Ti₂Si₃C₅ (R3m), on the lattice of Sn2Si3C5
functional: rev-vdW-DF2
mean NN distance: 1.882 angstrom
average distance from the Ti site to the atoms in its nearest-neighbour shell: 2.046 angstrom

ZrSnSe4, sheet, -0.8% biaxial strain in its plane
functional: LDA
mean NN distance: 2.663 angstrom
thickness between the outermost atoms: 3.210 angstrom
minimum distance from Sn to its nearest neighbors: 2.673 angstrom
longest Sn–neighbour distance in the first coordination sphere: 2.752 angstrom

Pb2BiPS6 (C2/m), on the lattice of Pb2BiSbS6
functional: PBE
mean NN distance: 2.527 angstrom
mean distance d_avg of the 6 nearest atoms from the P site: 2.364 angstrom

Co₃NiGeSi₃ (R3), on the lattice of Co3PtGeSi3
functional: PBE
mean NN distance: 2.354 angstrom
mean distance d_avg of the 13 nearest atoms from the Ni site: 2.632 angstrom

ScAlBN₃ (Cmcm), on the lattice of GaAlBN3
functional: rev-vdW-DF2
mean NN distance: 1.636 angstrom
mean distance d_avg of the 3 nearest atoms from the Sc site: 1.937 angstrom

WCoCuAl (P4mm), +2% uniaxial strain along [100], other dimensions held
functional: r²SCAN
mean NN distance: 2.479 angstrom
minimum distance from Cu to its nearest neighbors: 2.490 angstrom
longest Cu–neighbour distance in the first coordination sphere: 2.853 angstrom

CoNi₂Cu (P2/m), -2.4% uniaxial strain along [010], other dimensions held
functional: PBEsol
mean NN distance: 2.384 angstrom
minimum distance from Ni to its nearest neighbors: 2.384 angstrom
longest Ni–neighbour distance in the first coordination sphere: 2.466 angstrom

CoNi3SiGe3 (Pm), +6.75% shear strain between [100] and [010]
functional: PBEsol
mean NN distance: 2.284 angstrom
minimum distance from Co to its nearest neighbors: 2.265 angstrom
longest Co–neighbour distance in the first coordination sphere: 2.796 angstrom

ZnLu₂S₄, sheet
functional: PBE
mean NN distance: 2.466 angstrom
thickness between the outermost atoms: 9.921 angstrom
a-axis lattice constant: 3.988 angstrom
average distance from the Lu site to the atoms in its nearest-neighbour shell: 2.642 angstrom

ZrSiO4 (P2), on the lattice of TiSiO4
functional: PBE
mean NN distance: 1.718 angstrom
mean distance d_avg of the 4 nearest atoms from the Zr site: 1.961 angstrom

ZnCdPb₄O₆ (Cm), on the lattice of ZnCdSn4O6
functional: PBE
mean NN distance: 2.163 angstrom
mean distance d_avg of the 4 nearest atoms from the Pb site: 2.297 angstrom

antiperovskite Mn₃GaC (Pm3̄m), on the lattice of Mn3AlC
functional: PBEsol
mean NN distance: 2.035 angstrom
mean distance d_avg of the 12 nearest atoms from the Ga site: 2.658 angstrom